First-principles data

Formula & Space group & Theory & Bulk modulus [GPa] \\
\hline
CuAl$_2$Si$_2$O$_7$F$_2$ & Pnma, no. 62 & r2SCAN & 139 \\